trigonal divanadium nitride (V₂N) (space group #162), substitutional Os impurity at the N site, energetically preferred site among the inequivalent ones / DFT (r2SCAN) (remark: not checked against measurements) / solution energy (against bulk Os and N2): 7.15 eV
extra iridium atom in a borosilicate glass with four B to 15 Si atoms, charge state +1, EF at midgap, averaged over the lowest-energy site of each cell / PBEsol on r²SCAN geometries (remark: not checked against measurements; the glass is a bond-switching model) / solution energy (against bulk Ir): 6.05 eV / solution energy (against a free Ir atom): -2.33 eV
orthorhombic iridium monosilicide (IrSi) (space group #62), substitutional Pd impurity at the Ir site / RPBE on r²SCAN geometries (remark: not checked against measurements) / solution energy (against bulk Pd and bulk Ir): -0.07 eV
hexagonal tantalum mononitride (TaN) (space group #189), substitutional Ru impurity at the Ta site, energetically preferred site among the inequivalent ones / RPBE on r²SCAN geometries (remark: not checked against measurements; may not be converged with the cell's size) / solution energy (against bulk Ru and bulk Ta): 3.06 eV
tetragonal Nb₄N₃ (space group #139), substitutional Ca impurity at the Nb site, lowest-energy inequivalent site, rich limits bounded by the elemental phases or spontaneous vacancy formation, competing compounds not considered / optB86b-vdW on r²SCAN geometries (remark: not checked against measurements) / solution energy (Nb-rich, Ca from bulk Ca): 0.31 eV / solution energy (N-rich, Ca from bulk Ca): -1.70 eV
hexagonal palladium silicide (Pd₂Si) (space group #189), Mn interstitial / optB86b-vdW on r²SCAN geometries (remark: not checked against measurements) / solution energy (against bulk Mn): 0.87 eV
added V atom in a-Ta₅₀N₃₂O₁₈, optimized from starting points in the largest free-volume pockets, avg. over sites / RPBE on r²SCAN geometries (remark: not checked against measurements; a learned potential made the glass; an estimate, as the glass settled further at some sites) / solution energy (against bulk V): 0.42 eV
NbSi2 (space group P6222), Au on Si's site, rich limits set by the pure elements or spontaneous vacancies, ignoring other compounds / DFT (r2SCAN) (remark: not checked against measurements) / solution energy (Nb-rich, Au from bulk Au): 0.95 eV / solution energy (Si-rich, Au from bulk Au): 1.75 eV